Calculations on decomposition of adsorbed CHCCCHCO to adsorbed CHCCCH and adsorbed CO on the Rh(100) surface with r2SCAN+rVV10//rev-vdW-DF2 (remark: not checked against measurements) yield a reaction energy relative to isolated adsorbed species, without coadsorbate interactions of -0.85 eV.

Calculations on the reaction H2* → 2 H* on Al/Ir-terminated IrAl(110) precovered with 4.9 I per nm² (1.02 nm² cell) with rev-vdW-DF2 (remark: not checked against measurements; it may split as it lands) yield a reaction energy relative to isolated adsorbed species, without coadsorbate interactions of -0.57 eV.

With rev-vdW-DF2, we obtain for the reaction HCO* → CH* + O* on Si-terminated HfSi(210) (axes b < c < a) (remark: not checked against measurements) a reaction energy relative to isolated adsorbed species, without coadsorbate interactions of -1.59 eV.

Calculations on the reaction GeCl3* + H* → GeCl2* + HCl(g) (elimination from an adsorbed fragment; the group's Cl leaves with the other site's H) at the two atoms of one dimer (Si-GeCl3 and Si-H) on Si(001) 2x1 (rest of the surface covered with H) (A_cell = 2.36 nm²) with HSE06-D3(BJ)//r2SCAN+rVV10 with a CCSD(T) cluster correction (remark: not checked against measurements; the path's product lies well above the lowest) yield a reaction energy ΔE with the products at infinite separation of 3.25 eV, a reaction energy to the bound products, pre-desorption of 3.00 eV and an energy of desorption of the volatile reaction product of 0.25 eV.

With r2SCAN+rVV10//rev-vdW-DF2, we obtain for cleavage of CH3I* into CH3* + I* on a D0₂₃ ZrAl3(110) slab terminated by Al (remark: not checked against measurements) a reaction energy relative to isolated adsorbed species, without coadsorbate interactions of -1.98 eV.

Calculations on the surface reaction CH3CHCH2_ads → CH3CCH2_ads + H_ads on HfN(100), Hf/N termination with optB88-vdW//rev-vdW-DF2 (remark: not checked against measurements) yield a reaction energy relative to isolated adsorbed species, without coadsorbate interactions of 0.14 eV.

With RPBE//r2SCAN+rVV10, we obtain for the ligand transfer F* + AlCl2(CH3) → Cl* + AlFCl(CH3), which hands Cl to a top Al atom (originally bonded to 3 O and 3 F) on fluorine-passivated α-Al2O3(0001) with 15.3 fluorine atoms per nm² (1.37 nm² slab cell) (remark: not checked against measurements; a surface atom is also pulled from its site; the product has a lower form) an overall reaction energy, separated reactants to separated products of 1.73 eV and an energy to desorb the gaseous product of 0.71 eV.

Calculations on the etch step *AlF2 + *N + HF(g) + H2O(g) → *AlF2-F + *N-H + H2O(g) (HF splitting its H-F bond over AlF2 and N, with H2O as the proton's relay) on AlN(0001), with three F for every four top Al atoms (1.00 nm² cell) with RPBE//r2SCAN+rVV10 (remark: not checked against measurements; other bonds change too; the polar slab has an unscreened field; the product isn't quite the equation's) yield an overall reaction energy (isolated reactants to isolated products) of 0.46 eV, a reaction energy from separated reactants to adsorbed products of -1.30 eV and an E_des of the gaseous product of 1.76 eV.

With r2SCAN+rVV10//rev-vdW-DF2, we obtain for Al(acac)(CH3)2(ads) → Al(CH3)2(ads) + acac(ads) on Co(0001) (acac: acetylacetonate) (remark: this method puts whole depositions too far uphill) a reaction energy relative to isolated adsorbed species, without coadsorbate interactions of 0.58 eV.

Calculations on adsorbed CH2N → adsorbed CH2 + adsorbed N on θ-CuAl2(101) with Al/Cu termination with r2SCAN+rVV10//rev-vdW-DF2 (remark: not checked against measurements; the surface itself rearranges) yield a reaction energy relative to isolated adsorbed species, without coadsorbate interactions of -0.44 eV.

Calculations on the reaction Cu(P(CH3)3)(Cp)* + O* → Cu(P(CH3)3)* + cyclo[CH(O)CHCHCHCH]* on Cu(111) with r2SCAN+rVV10//rev-vdW-DF2 (remark: this method puts whole depositions too far uphill) yield a reaction energy relative to isolated adsorbed species, without coadsorbate interactions of 0.50 eV.

Calculations on the reaction IrO(MeCp)* → IrO* + (MeCp)* on Ir(100) with RPBE//rev-vdW-DF2 (remark: this method puts whole depositions too far uphill; an adsorbate's ring lies on the surface, and has nearly left its metal) yield a reaction energy relative to isolated adsorbed species, without coadsorbate interactions of -1.43 eV.

Calculations on the surface reaction CH3CH(CH3)O_ads → CH3C(CH3)O_ads + H_ads on Ti5Si3(0001), Si/Ti termination with optB88-vdW//rev-vdW-DF2 (remark: not checked against measurements; the program warned about an electronic state) yield a reaction energy relative to isolated adsorbed species, without coadsorbate interactions of -0.45 eV.

With HSE06-D3(BJ)//r2SCAN+rVV10, we obtain for the etch step *Zn + *OH + HI(g) → *Zn-I + H2O(g) (HI turning OH into H2O) on hydroxylated wz-ZnO(0001) with 5.6 bridging OH per nm² (A_cell = 1.08 nm²) (remark: not checked against measurements; the polar slab has an unscreened field) an overall reaction energy (isolated reactants to isolated products) of -1.69 eV, a reaction energy from separated reactants to separated products at the most favorable site found of -1.90 eV and a reaction energy from separated reactants to adsorbed products of -2.79 eV.

Calculations on the reaction cyclo[CH(SiCl2)CHCHCHCH]* → cyclo[CH(SiCl)CHCHCHCH]* + Cl* on Si-terminated Mo5Si3(110) with r2SCAN+rVV10//rev-vdW-DF2 (remark: not checked against measurements) yield a reaction energy relative to isolated adsorbed species, without coadsorbate interactions of -0.40 eV.

Calculations on the reaction S-S + HCl → S-Cl + H-S of one molecule with one S-S bond in non-crystalline GeS2 (bond length 2.06 Å at one typical site, S under attack bonded to 1 S and 1 Ge, leaving S to 1 S and 1 Ge, inclined 95° to the bond) with r2SCAN+rVV10 (remark: this method missed its lab check on reaction energies; a learned potential made the glass) yield an energy of reaction from the separated gas molecule and glass, negative when energetically favored of 0.38 eV.